{"formula": "Ag2CdSnTe4", "sg": "Fmm2", "xc": "r2SCAN meta-GGA", "mean atomic volume [Å3/atom]": 34}
{"formula": "WSi2C3", "sg": "Imm2", "xc": "DFT (PBEsol)", "mean atomic volume [Å3/atom]": 11}